Calculated properties

* Si, copper at a substitutional site, charge +1, spin 1, about C3v symmetry, nucleus: Si with 4 Si at 2.35 to 2.36 Å, 5.94 Å from the atom with the most spin, mean of 6 alike: PBEsol on HSE06 geometries (remark: the ground state is unsure; the isotropic part lacks core polarization) ²⁹Si isotropic hyperfine coupling constant -5.80 MHz, anisotropic HF interaction constant b for ²⁹Si (defined by A∥ = a + 2b) -1.99 MHz